Calculated properties

## melt-quenched amorphous Al2O3-GeO2-SiO2-SrO (36.1 mol% SiO2, 20.5 mol% Al2O3 and 6 mol% SrO, balance GeO2)
r²SCAN+rVV10 results
remark: a learned potential made the glass
dielectric constant (electronic part): 2.55
ε_s: 6.04